DFT results

1. interface of β-Al0.25In0.25Ga1.5O3 with β-Al0.25In0.5Ga1.25O3 on a (−201) β-Al0.25In0.5Ga1.25O3 substrate: a dielectric-dependent hybrid + spin-orbit coupling CBO (β-Al0.25In0.5Ga1.25O3 − β-Al0.25In0.25Ga1.5O3) 0.0178 eV, theoretical band gap of β-Al0.25In0.25Ga1.5O3 4.72 eV, theoretical band gap of β-Al0.25In0.5Ga1.25O3 4.55 eV
2. NiGe(001) on top of WC(10-10): r2SCAN+rVV10 ideal work of separation (W_sep) 2.98 J m-2, minimum distance across the interface d_min 1.94 Å, CPD -0.929 eV
3. TaMoN(001) on top of TiP2S6(110): r2SCAN+rVV10 minimum distance across the interface d_min 2.57 Å, interfacial dipole shift -2.53 eV
4. RbSmS2(10-14)/tetragonal BaTiO3(210): r2SCAN+rVV10 with HSE06 band edges (remark: 4f levels left out) VBO (RbSmS2 − BaTiO3) 1.13 eV, CBO (RbSmS2 − BaTiO3) 0.936 eV
5. Fm-3m Au(111) on P2/c ScTaO4(010): r2SCAN+rVV10 with HSE06 band edges (remark: this method failed a lab check: a barrier's change between two metals on one substrate) electron Schottky barrier 2.32 eV, hole Schottky barrier 3.47 eV
6. TbTe(100) on top of RuAl2(111): r2SCAN+rVV10 (remark: this method failed a lab check: work of separation) ideal work of separation (W_sep) 1.35 J m-2
7. TeO3(0001) on top of rhombohedral Al2O3(0001), lattice match 2: r2SCAN+rVV10 ideal work of separation (W_sep) 3.32 J m-2, minimum distance across the interface d_min 1.78 Å, interfacial dipole shift 0.320 eV
8. FeSi(110)/Bi2S3(100): r2SCAN+rVV10 with HSE06 band edges VBO (FeSi − Bi2S3) 0.677 eV, CBO (FeSi − Bi2S3) 0.507 eV
9. YFe4Si2 [Pnnm]: DFT-r2SCAN mass per unit volume 6.14 g cm⁻³, formation energy with respect to competing phases 31 meV/atom, cohesive energy per atom 4.98 eV atom⁻¹, DOS at EF 0.42 per eV per atom
10. BaMg2As2(0001)/LaInO3(110): r2SCAN+rVV10 with HSE06 band edges VBO (BaMg2As2 − LaInO3) 2.27 eV, CBO (BaMg2As2 − LaInO3) -0.508 eV
11. CaO(100)/ZnAl2S4(110): r2SCAN+rVV10 with HSE06 band edges VBO (CaO − ZnAl2S4) 0.362 eV, CBO (CaO − ZnAl2S4) 2.26 eV
12. TiGe2(010) on top of Al5C3N(0001): r2SCAN+rVV10 (remark: this method failed a lab check: work of separation) ideal work of separation (W_sep) 0.728 J m-2
13. RhTe2/ML GaS: r2SCAN+rVV10 with HSE06 band edges (remark: this method failed a lab check: a barrier's change between two contacts, against spectra) electron Schottky barrier 1.35 eV, hole Schottky barrier 1.92 eV
14. LaInO3(001) on top of InP(110): r2SCAN+rVV10 ideal work of separation (W_sep) 1.38 J m-2, minimum distance across the interface d_min 2.12 Å, interfacial dipole shift -0.764 eV
15. KCl(100)/PtF4(010): r2SCAN+rVV10 with HSE06 band edges VBO (KCl − PtF4) 1.61 eV, CBO (KCl − PtF4) 4.90 eV
16. LaSF(001)/BaSnO3(100): r2SCAN+rVV10 with HSE06 band edges VBO (LaSF − BaSnO3) 0.811 eV, CBO (LaSF − BaSnO3) 0.580 eV
17. In2Se3-oct/arsenene bilayer: r2SCAN+rVV10 with HSE06 band edges (remark: this method failed a lab check: barrier for holes) VBO (arsenene − In2Se3-oct) 1.00 eV
18. PrCuS2(110) on top of CuAlTe2(103): r2SCAN+rVV10 ideal work of separation (W_sep) 0.559 J m-2, minimum distance across the interface d_min 2.27 Å, interfacial dipole shift -0.769 eV
19. As(0001) on top of Au(111): r2SCAN+rVV10 ideal work of separation (W_sep) 1.04 J m-2, minimum distance across the interface d_min 2.55 Å, CPD -0.725 eV
20. Pm-3m ScPd3(110) on P-4m2 AlInP2(100) [zincblende (110)], fit 4: r2SCAN+rVV10 with HSE06 band edges (remark: this method failed a lab check: a barrier's change between two metals on one substrate) electron Schottky barrier 1.23 eV, hole Schottky barrier 0.957 eV
21. Fm-3m Al(100) on R-3 CrI3(0001): r2SCAN+rVV10 minimum distance across the interface d_min 3.49 Å, interfacial dipole shift -0.516 eV
22. Ti(0001) on top of WN(0001): r2SCAN+rVV10 ideal work of separation (W_sep) 7.32 J m-2, minimum distance across the interface d_min 2.19 Å, CPD -2.30 eV
23. interface of Zn0.25Cd0.75Te with MgTe on a (110) MgTe substrate: HSE06 + spin-orbit coupling CBO (MgTe − Zn0.25Cd0.75Te) 0.935 eV, VBO (Zn0.25Cd0.75Te − MgTe) 0.739 eV, theoretical band gap of Zn0.25Cd0.75Te 1.33 eV, theoretical band gap of MgTe 3.01 eV
24. RuAl2(001)/GaS(0001): r2SCAN+rVV10 with HSE06 band edges VBO (RuAl2 − GaS) 1.87 eV, CBO (RuAl2 − GaS) 0.185 eV